When antipolar orthorhombic (Pbca) ZrO2 with Se on 3.12% of the anion sites (stress-free, Zr32O62Se2 cell) is calculated with r2SCAN (remark: not checked against measurements), the minimum pseudocubic lattice parameter is 5.093 Å, the intermediate edge length of the pseudocubic cell is 5.130 Å and the long-axis lattice parameter of the pseudocubic cell is 5.314 Å.
When yttrium- and vanadium-codoped HfO₂, space group Pbcn (No. 60), cation-site fractions 3.12% Y and 3.12% V (stress-free, one quasi-random Hf30YVO64 cell) is calculated with PBEsol (remark: not checked against measurements), the minimum pseudocubic lattice parameter is 4.907 Å, the intermediate edge length of the pseudocubic cell is 5.190 Å and the long-axis lattice parameter of the pseudocubic cell is 5.710 Å.
We ran PBEsol on Ba-substituted m-phase HfO₂ (P21/c) with a Ba cation fraction of 6.25% and a compensating O-vacancy fraction of 3.12% (clamped to the polar phase's (001) plane at -2% biaxial strain, in its own lowest orientation, one quasi-random Hf30Ba2O62 cell) (remark: not checked against measurements; the monoclinic phase is strongly distorted) and found that its minimum pseudocubic lattice parameter is 4.916 Å, its intermediate edge length of the pseudocubic cell is 5.168 Å and its long-axis lattice parameter of the pseudocubic cell is 5.445 Å.
When Ga:ZrO₂ in the antipolar Pbca phase, 6.25 cation% Ga, with compensating V_O on 1.56% of O sites (clamped to the polar phase's (001) plane at +3% biaxial strain, in its own lowest orientation, one quasi-random Zr30Ga2O63 cell) is calculated with r2SCAN+rVV10 (remark: not checked against measurements), the minimum pseudocubic lattice parameter is 4.899 Å, the intermediate edge length of the pseudocubic cell is 5.202 Å and the long-axis lattice parameter of the pseudocubic cell is 5.419 Å.
When Mg-substituted m-phase HfO₂ (P21/c) with a Mg cation fraction of 6.25% and a compensating O-vacancy fraction of 3.12% (clamped to the polar phase's (001) plane at -2% biaxial strain, in its own lowest orientation, one quasi-random Hf30Mg2O62 cell) is calculated with r2SCAN (remark: not checked against measurements), the minimum pseudocubic lattice parameter is 4.934 Å, the intermediate edge length of the pseudocubic cell is 5.116 Å and the long-axis lattice parameter of the pseudocubic cell is 5.362 Å.
We ran r2SCAN+rVV10 on Er:ZrO₂ in the antipolar Pbca phase, 6.25 cation% Er, with compensating V_O on 1.56% of O sites (clamped to the polar phase's (001) plane at +2% biaxial strain, in its own lowest orientation, one quasi-random Zr30Er2O63 cell) (remark: not checked against measurements) and found that its minimum pseudocubic lattice parameter is 4.971 Å, its intermediate edge length of the pseudocubic cell is 5.177 Å and its long-axis lattice parameter of the pseudocubic cell is 5.385 Å.
We ran r2SCAN+rVV10 on Sr:Hf₀.₂₅Zr₀.₇₅O₂ in the antipolar Pbca phase, 6.25 cation% Sr, with compensating V_O on 3.12% of O sites (stress-free, one quasi-random Zr23Hf7Sr2O62 cell) (remark: not checked against measurements) and found that its minimum pseudocubic lattice parameter is 5.025 Å, its intermediate edge length of the pseudocubic cell is 5.126 Å and its long-axis lattice parameter of the pseudocubic cell is 5.278 Å.
We ran PBEsol on Nd-substituted m-phase ZrO₂ (P21/c) with a Nd cation fraction of 6.25% and a compensating O-vacancy fraction of 1.56% (clamped to the polar phase's (001) plane at -2% biaxial strain, in its own lowest orientation, one quasi-random Zr30Nd2O63 cell) (remark: not checked against measurements) and found that its minimum pseudocubic lattice parameter is 4.972 Å, its intermediate edge length of the pseudocubic cell is 5.173 Å and its long-axis lattice parameter of the pseudocubic cell is 5.382 Å.
When monoclinic (P21/c) Hf0.25Zr0.75O2 with Sc on 12.5% of the cation sites and compensating vacancies on 3.12% of the O sites (stress-free, one quasi-random Zr21Hf7Sc4O62 cell) is calculated with r2SCAN+rVV10 (remark: not checked against measurements), the minimum pseudocubic lattice parameter is 5.140 Å, the intermediate edge length of the pseudocubic cell is 5.191 Å and the long-axis lattice parameter of the pseudocubic cell is 5.287 Å.
When Li-substituted m-phase HfO₂ (P21/c) with a Li cation fraction of 6.25% and a compensating O-vacancy fraction of 4.69% (stress-free, one quasi-random Hf30Li2O61 cell) is calculated with HSE06 (remark: not checked against measurements), the minimum pseudocubic lattice parameter is 5.132 Å, the intermediate edge length of the pseudocubic cell is 5.148 Å and the long-axis lattice parameter of the pseudocubic cell is 5.299 Å.
We ran PBEsol on Sr-Ta co-doped m-Hf₀.₅Zr₀.₅O₂ (P21/c), 6.25 cat% Sr and 12.5 cat% Ta (stress-free, one quasi-random Hf13Zr13Ta4Sr2O64 cell) (remark: not checked against measurements) and found that its minimum pseudocubic lattice parameter is 5.131 Å, its intermediate edge length of the pseudocubic cell is 5.206 Å and its long-axis lattice parameter of the pseudocubic cell is 5.286 Å.
When antipolar orthorhombic Hf₀.₅Zr₀.₅O₂ (Pbca) with 6.25% of the cations replaced by Al and 3.12% of the anions by Cl (stress-free, one quasi-random Hf15Zr15Al2O62Cl2 cell) is calculated with r2SCAN+rVV10 (remark: not checked against measurements), the minimum pseudocubic lattice parameter is 5.008 Å, the intermediate edge length of the pseudocubic cell is 5.082 Å and the long-axis lattice parameter of the pseudocubic cell is 5.264 Å.
When P21/c HfO₂ co-doped with 6.25% Y on the cation sublattice and 3.12% H on the anion sublattice (stress-free, one quasi-random Hf30Y2O62H2 cell) is calculated with r2SCAN (remark: not checked against measurements), the minimum pseudocubic lattice parameter is 5.135 Å, the intermediate edge length of the pseudocubic cell is 5.183 Å and the long-axis lattice parameter of the pseudocubic cell is 5.314 Å.
We ran r2SCAN on antipolar orthorhombic (Pbca) HfO₂ with La on 12.5% of the cation sites and compensating vacancies on 3.12% of the O sites, the dopants filling adjacent cation planes in turn normal to the polar phase's c axis (stress-free, Hf28La4O62 cell) (remark: not checked against measurements) and found that its minimum pseudocubic lattice parameter is 5.095 Å, its intermediate edge length of the pseudocubic cell is 5.163 Å and its long-axis lattice parameter of the pseudocubic cell is 5.257 Å.
When antipolar orthorhombic (Pbca) Hf0.5Zr0.5O2 with uncompensated vacancies on 3.12% of the O sites (clamped to the polar phase's (111) plane at +2% biaxial strain, in its own lowest orientation, one quasi-random Hf16Zr16O62 cell) is calculated with PBEsol (remark: not checked against measurements), the minimum pseudocubic lattice parameter is 5.065 Å, the intermediate edge length of the pseudocubic cell is 5.075 Å and the long-axis lattice parameter of the pseudocubic cell is 5.276 Å.
When polar orthorhombic (Pca21) Hf0.5Zr0.5O2 with N on 3.12% of the anion sites and compensating vacancies on 1.56% of the O sites (clamped to the polar phase's (111) plane at 0% biaxial strain, in its own lowest orientation, one quasi-random Hf16Zr16O61N2 cell) is calculated with PBEsol (remark: not checked against measurements), the minimum pseudocubic lattice parameter is 5.037 Å, the intermediate edge length of the pseudocubic cell is 5.073 Å and the long-axis lattice parameter of the pseudocubic cell is 5.247 Å.
We ran r2SCAN on polar orthorhombic (Pca21) ZrO2 with La on 12.5% of the cation sites and compensating vacancies on 3.12% of the O sites (clamped to the polar phase's (111) plane at 0% biaxial strain, in its own lowest orientation, one quasi-random Zr28La4O62 cell) (remark: not checked against measurements; the best-oriented polar phase is strongly distorted) and found that its minimum pseudocubic lattice parameter is 5.154 Å, its intermediate edge length of the pseudocubic cell is 5.213 Å and its long-axis lattice parameter of the pseudocubic cell is 5.292 Å.
When P42/nmc-phase ZrO₂ whose cation sites are 12.5% Sc and whose O sites are 3.12% vacant, the vacancies compensating the dopant (clamped to the polar phase's (001) plane at -2% biaxial strain, in its own lowest orientation, one quasi-random Zr28Sc4O62 cell) is calculated with LDA (remark: not checked against measurements), the minimum pseudocubic lattice parameter is 4.924 Å, the intermediate edge length of the pseudocubic cell is 5.045 Å and the long-axis lattice parameter of the pseudocubic cell is 5.088 Å.
When the antipolar Pbca polymorph of HfO₂ co-substituted with lanthanum (3.12% of metal sites) and yttrium (3.12% of metal sites) and compensated by oxygen vacancies (1.56% of oxygen sites) (stress-free, one quasi-random Hf30LaYO63 cell) is calculated with LDA (remark: not checked against measurements), the minimum pseudocubic lattice parameter is 4.966 Å, the intermediate edge length of the pseudocubic cell is 5.034 Å and the long-axis lattice parameter of the pseudocubic cell is 5.196 Å.
When Zn:Hf₀.₅Zr₀.₅O₂ in the antipolar Pbca phase, 3.12 cation% Zn, with compensating V_O on 1.56% of O sites (clamped to the polar phase's (111) plane at +2% biaxial strain, in its own lowest orientation, one quasi-random Zr16Hf15ZnO63 cell) is calculated with LDA (remark: not checked against measurements), the minimum pseudocubic lattice parameter is 5.023 Å, the intermediate edge length of the pseudocubic cell is 5.060 Å and the long-axis lattice parameter of the pseudocubic cell is 5.239 Å.
We ran r2SCAN+rVV10 on tetragonal (P42/nmc) HfO₂ co-doped with 6.25 at.% Ca and 12.5 at.% Nb (cation basis) (stress-free, one quasi-random Hf26Nb4Ca2O64 cell) (remark: not checked against measurements; the tetragonal cell is distorted, and is tetragonal only on average) and found that its minimum pseudocubic lattice parameter is 5.055 Å, its intermediate edge length of the pseudocubic cell is 5.068 Å and its long-axis lattice parameter of the pseudocubic cell is 5.268 Å.
When tetragonal (P42/nmc) ZrO₂ co-doped with 9.38 at.% Ga and 9.38 at.% V (cation basis) (stress-free, one quasi-random Zr26Ga3V3O64 cell) is calculated with r2SCAN+rVV10 (remark: not checked against measurements; the tetragonal cell is distorted, and is tetragonal only on average), the minimum pseudocubic lattice parameter is 5.039 Å, the intermediate edge length of the pseudocubic cell is 5.053 Å and the long-axis lattice parameter of the pseudocubic cell is 5.268 Å.
When Ca-Ta co-doped m-Hf₀.₅Zr₀.₅O₂ (P21/c), 3.12 cat% Ca and 6.25 cat% Ta (stress-free, one quasi-random Zr15Hf14Ta2CaO64 cell) is calculated with LDA (remark: not checked against measurements), the minimum pseudocubic lattice parameter is 5.064 Å, the intermediate edge length of the pseudocubic cell is 5.161 Å and the long-axis lattice parameter of the pseudocubic cell is 5.224 Å.
We ran PBEsol on antipolar orthorhombic (Pbca) ZrO2 with Sr on 6.25% of the cation sites and Mo on 6.25% of the cation sites (stress-free, one quasi-random Zr28Sr2Mo2O64 cell) (remark: not checked against measurements) and found that its minimum pseudocubic lattice parameter is 5.051 Å, its intermediate edge length of the pseudocubic cell is 5.101 Å and its long-axis lattice parameter of the pseudocubic cell is 5.254 Å.